Computed values

Q: What does GLLB-SC give for ScGaN2 (#156)?
A: The direction-averaged hole mass mh (harmonic mean) is 2.689 m0.

Task: estimate the HSE06+D3 result for C4H4O2 (#2) (at 2 GPa).
Answer: calculated direct gap Eg,dir 5.295 eV

Task: estimate the LAK result for W2TiSe6 (#187) (remark: doubtful: it includes the strain energy of another functional's geometry).
Answer: formation enthalpy -0.66 eV atom⁻¹

Task: estimate the r²SCAN result for GeSe2 (germanium diselenide) (#92) (+3% shear strain between [100] and [001]).
Answer: CBM effective mass 0.58 m0

Q: What does r2SCAN0 give for Ge2ZnO3 (#11) (on the lattice of Sn2ZnO3)?
A: The calculated direct gap Eg,dir is 3.429 eV.

Task: estimate the GGA-PBEsol result for Hf3ZrPd4Ge4 (#6).
Answer: cell volume per atom 16.5 Å3/atom

Task: estimate the DFT-LDA result for Cu2HgSnSe2Te2 (P1) (P1 order with 50% unlike pairs) (remark: doubtful: it includes the strain energy of another functional's geometry).
Answer: energy difference ΔE with respect to the C2 ordered configuration 48.80 meV per atom

Task: estimate the PET-OMat-S (machine-learned potential) result for Pt6Cu2Zn (#69).
Answer: lowest optical-branch frequency at the BZ center (negative for an imaginary mode) 87.55 cm⁻¹

Task: estimate the r²SCAN result for Ni6CoSi7 (#123) (-0.5% biaxial strain in the (100) plane).
Answer: cell volume per atom 10.8 Å3/atom

Task: estimate the GGA-PBEsol result for RbLiGeF6 (#149) (+1% biaxial strain in the (11-20) plane).
Answer: median optical transition energy 15.22 eV, strain energy 0.087 meV per atom and half-trace of the in-plane stress tensor (compression negative) 0.473 GPa

Q: What does SevenNet-l3i5 (machine-learned potential) give for Co5PdCu2 (#160)?
A: The formation enthalpy is 0.02 eV atom⁻¹.

Task: estimate the LAK result for D022 TaAl3 (I4/mmm).
Answer: formation enthalpy -0.37 eV atom⁻¹
Measurements on it find a formation enthalpy of -95.3 kJ/mol (298 K, Knudsen effusion mass spectrometry).

Task: estimate the DFT-LDA result for Cd2HgZnS4 (#6) (-1.5% biaxial strain in the (001) plane).
Answer: direction-averaged hole mass mh (harmonic mean) 0.285 m0, strain energy 2.885 meV per atom and half-trace of the in-plane stress tensor (compression negative) -1.341 GPa

Task: estimate the rev-vdW-DF2 result for InSeCl7 (#1).
Answer: formation enthalpy -0.79 eV atom⁻¹

Task: estimate the CHGNet 0.3.0 (machine-learned potential) result for RbTe (#189) (at 0.5 GPa).
Answer: cell volume per atom 46.6 Å3/atom

Task: estimate the HSE06+D3 result for CH4P2Te (#18) (at 0.5 GPa).
Answer: calculated direct gap Eg,dir 1.516 eV